scalar-relativistic r2SCAN gives an isolated pair of neutral Mg and Y atoms (lowest electronic state found) a HOMO level at 1.1 Å separation of -3.27 eV, a HOMO level at 1.2 Å separation of -3.43 eV, a HOMO level at 1.3 Å separation of -3.10 eV, a HOMO level at 1.4 Å separation of -2.91 eV, a HOMO level at 1.5 Å separation of -2.79 eV and a HOMO level at 1.6 Å separation of -2.70 eV.

scalar-relativistic r2SCAN gives the Ne–In pair (neutral atoms, isolated) (lowest-energy electronic solution found) a HOMO level at 1.8 Å separation of -2.84 eV, a HOMO level at 2 Å separation of -2.87 eV, a HOMO level at 2.2 Å separation of -2.91 eV, a HOMO level at 2.4 Å separation of -2.95 eV, a HOMO level at 2.6 Å separation of -2.98 eV and a HOMO level at 2.8 Å separation of -3.00 eV.

scalar-relativistic r2SCAN predicts that an isolated pair of neutral Br and Sr atoms (lowest electronic state found) has a HOMO level at 0.3 Å separation of -3.35 eV, a HOMO level at 0.35 Å separation of -3.76 eV, a HOMO level at 0.4 Å separation of -3.26 eV, a HOMO level at 0.45 Å separation of -2.94 eV, a HOMO level at 0.5 Å separation of -2.80 eV and a HOMO level at 0.6 Å separation of -4.17 eV.

scalar-relativistic r2SCAN predicts that the C–P pair (neutral atoms, isolated) (lowest-energy electronic solution found) has a HOMO level at 0.07 Å separation of -2.78 eV, a HOMO level at 0.1 Å separation of -2.65 eV, a HOMO level at 0.125 Å separation of -2.53 eV, a HOMO level at 0.15 Å separation of -2.53 eV, a HOMO level at 0.2 Å separation of -1.05 eV and a HOMO level at 0.25 Å separation of -1.93 eV.

scalar-relativistic r2SCAN predicts that the Cr–In pair (neutral atoms, isolated) (lowest-energy electronic solution found) has a HOMO level at 0.6 Å separation of -3.99 eV, a HOMO level at 0.7 Å separation of -3.67 eV, a HOMO level at 0.8 Å separation of -3.88 eV, a HOMO level at 0.9 Å separation of -4.01 eV, a HOMO level at 1 Å separation of -4.32 eV and a HOMO level at 1.1 Å separation of -4.39 eV.

scalar-relativistic r2SCAN predicts that the Cu–Ru pair (neutral atoms, isolated) (lowest-energy electronic solution found) has a HOMO level at 0.3 Å separation of -4.32 eV, a HOMO level at 0.35 Å separation of -4.77 eV, a HOMO level at 0.4 Å separation of -5.12 eV, a HOMO level at 0.45 Å separation of -5.02 eV, a HOMO level at 0.5 Å separation of -4.54 eV and a HOMO level at 0.6 Å separation of -3.91 eV.

scalar-relativistic r2SCAN gives the Se–I pair (neutral atoms, isolated) (lowest-energy electronic solution found) a HOMO level at 0.3 Å separation of -3.32 eV, a HOMO level at 0.35 Å separation of -2.35 eV, a HOMO level at 0.4 Å separation of -2.58 eV, a HOMO level at 0.45 Å separation of -3.52 eV, a HOMO level at 0.5 Å separation of -3.40 eV and a HOMO level at 0.6 Å separation of -3.83 eV.

scalar-relativistic r2SCAN gives an isolated pair of neutral P and V atoms (lowest electronic state found) a HOMO level at 0.15 Å separation of -7.82 eV, a HOMO level at 0.2 Å separation of -6.51 eV, a HOMO level at 0.25 Å separation of -5.37 eV, a HOMO level at 0.3 Å separation of -4.50 eV, a HOMO level at 0.35 Å separation of -3.68 eV and a HOMO level at 0.4 Å separation of -4.22 eV.

scalar-relativistic r2SCAN gives the K–Ti pair (neutral atoms, isolated) (lowest-energy electronic solution found) a HOMO level at 1.1 Å separation of -4.09 eV, a HOMO level at 1.2 Å separation of -3.63 eV, a HOMO level at 1.3 Å separation of -3.37 eV, a HOMO level at 1.4 Å separation of -3.15 eV, a HOMO level at 1.5 Å separation of -2.99 eV and a HOMO level at 1.6 Å separation of -2.93 eV.

scalar-relativistic r2SCAN gives the As–Mo pair (neutral atoms, isolated) (lowest-energy electronic solution found) a HOMO level at 0.7 Å separation of -3.62 eV, a HOMO level at 0.8 Å separation of -3.61 eV, a HOMO level at 0.9 Å separation of -3.60 eV, a HOMO level at 1 Å separation of -3.64 eV, a HOMO level at 1.1 Å separation of -3.72 eV and a HOMO level at 1.2 Å separation of -3.00 eV.

scalar-relativistic r2SCAN predicts that the Ca–Co pair (neutral atoms, isolated) (lowest-energy electronic solution found) has a HOMO level at 0.5 Å separation of -3.17 eV, a HOMO level at 0.6 Å separation of -2.66 eV, a HOMO level at 0.7 Å separation of -3.03 eV, a HOMO level at 0.8 Å separation of -3.20 eV, a HOMO level at 0.9 Å separation of -3.29 eV and a HOMO level at 1 Å separation of -3.23 eV.

scalar-relativistic r2SCAN predicts that an isolated pair of neutral Rh and Xe atoms (lowest electronic state found) has a HOMO level at 1.4 Å separation of -5.29 eV, a HOMO level at 1.5 Å separation of -5.12 eV, a HOMO level at 1.6 Å separation of -5.02 eV, a HOMO level at 1.8 Å separation of -5.24 eV, a HOMO level at 2 Å separation of -4.85 eV and a HOMO level at 2.2 Å separation of -4.29 eV.

scalar-relativistic r2SCAN gives the Ti–Mo pair (neutral atoms, isolated) (lowest-energy electronic solution found) a HOMO level at 0.25 Å separation of -5.66 eV, a HOMO level at 0.3 Å separation of -5.50 eV, a HOMO level at 0.35 Å separation of -4.54 eV, a HOMO level at 0.4 Å separation of -5.04 eV, a HOMO level at 0.45 Å separation of -4.18 eV and a HOMO level at 0.5 Å separation of -3.68 eV.

scalar-relativistic r2SCAN gives the Sr–Tl pair (neutral atoms, isolated) (lowest-energy electronic solution found) a HOMO level at 1.4 Å separation of -2.77 eV, a HOMO level at 1.5 Å separation of -3.34 eV, a HOMO level at 1.6 Å separation of -3.36 eV, a HOMO level at 1.8 Å separation of -3.39 eV, a HOMO level at 2 Å separation of -3.43 eV and a HOMO level at 2.2 Å separation of -3.51 eV.

scalar-relativistic r2SCAN predicts that the O–Ge pair (neutral atoms, isolated) (lowest-energy electronic solution found) has a HOMO level at 0.45 Å separation of -3.08 eV, a HOMO level at 0.5 Å separation of -2.69 eV, a HOMO level at 0.6 Å separation of -2.61 eV, a HOMO level at 0.7 Å separation of -2.86 eV, a HOMO level at 0.8 Å separation of -2.62 eV and a HOMO level at 0.9 Å separation of -3.83 eV.

scalar-relativistic r2SCAN gives the Cu–Xe pair (neutral atoms, isolated) (lowest-energy electronic solution found) a HOMO level at 2.2 Å separation of -3.91 eV, a HOMO level at 2.4 Å separation of -4.11 eV and a HOMO level at 2.6 Å separation of -4.32 eV.

scalar-relativistic r2SCAN predicts that the Hf–Au pair (neutral atoms, isolated) (lowest-energy electronic solution found) has a HOMO level at 1 Å separation of -4.38 eV, a HOMO level at 1.1 Å separation of -4.54 eV, a HOMO level at 1.2 Å separation of -4.71 eV, a HOMO level at 1.3 Å separation of -4.74 eV, a HOMO level at 1.4 Å separation of -3.89 eV and a HOMO level at 1.5 Å separation of -3.62 eV.

scalar-relativistic r2SCAN predicts that the Cd–Hg pair (neutral atoms, isolated) (lowest-energy electronic solution found) has a HOMO level at 1.5 Å separation of -3.90 eV, a HOMO level at 1.6 Å separation of -4.05 eV, a HOMO level at 1.8 Å separation of -4.34 eV, a HOMO level at 2 Å separation of -4.55 eV, a HOMO level at 2.2 Å separation of -4.73 eV and a HOMO level at 2.4 Å separation of -4.90 eV.

scalar-relativistic r2SCAN predicts that the Co–Nb pair (neutral atoms, isolated) (lowest-energy electronic solution found) has a HOMO level at 1.2 Å separation of -3.33 eV, a HOMO level at 1.3 Å separation of -3.21 eV, a HOMO level at 1.4 Å separation of -3.18 eV, a HOMO level at 1.5 Å separation of -3.18 eV, a HOMO level at 1.6 Å separation of -3.22 eV and a HOMO level at 1.8 Å separation of -3.35 eV.

scalar-relativistic r2SCAN predicts that the Ti–Tc pair (neutral atoms, isolated) (lowest-energy electronic solution found) has a HOMO level at 1.2 Å separation of -2.98 eV, a HOMO level at 1.3 Å separation of -3.09 eV, a HOMO level at 1.4 Å separation of -3.26 eV, a HOMO level at 1.5 Å separation of -3.46 eV, a HOMO level at 1.6 Å separation of -3.68 eV and a HOMO level at 1.8 Å separation of -4.26 eV.

scalar-relativistic r2SCAN predicts that the Li–Pt pair (neutral atoms, isolated) (lowest-energy electronic solution found) has a HOMO level at 0.4 Å separation of -3.34 eV, a HOMO level at 0.45 Å separation of -3.41 eV, a HOMO level at 0.5 Å separation of -3.48 eV, a HOMO level at 0.6 Å separation of -3.62 eV, a HOMO level at 0.7 Å separation of -3.77 eV and a HOMO level at 0.8 Å separation of -3.93 eV.

scalar-relativistic r2SCAN gives an isolated pair of neutral C and Cd atoms (lowest electronic state found) a HOMO level at 0.45 Å separation of -5.18 eV, a HOMO level at 0.5 Å separation of -4.57 eV, a HOMO level at 0.6 Å separation of -5.67 eV, a HOMO level at 0.7 Å separation of -5.64 eV, a HOMO level at 0.8 Å separation of -5.74 eV and a HOMO level at 0.9 Å separation of -5.90 eV.

scalar-relativistic r2SCAN predicts that the Zr–Sn pair (neutral atoms, isolated) (lowest-energy electronic solution found) has a HOMO level at 1.3 Å separation of -3.97 eV, a HOMO level at 1.4 Å separation of -3.46 eV, a HOMO level at 1.5 Å separation of -4.07 eV, a HOMO level at 1.6 Å separation of -4.04 eV, a HOMO level at 1.8 Å separation of -3.88 eV and a HOMO level at 2 Å separation of -4.10 eV.

scalar-relativistic r2SCAN predicts that the Nb–Ru pair (neutral atoms, isolated) (lowest-energy electronic solution found) has a HOMO level at 0.7 Å separation of -3.49 eV, a HOMO level at 0.8 Å separation of -3.35 eV, a HOMO level at 0.9 Å separation of -3.15 eV, a HOMO level at 1 Å separation of -3.17 eV, a HOMO level at 1.1 Å separation of -3.20 eV and a HOMO level at 1.2 Å separation of -3.21 eV.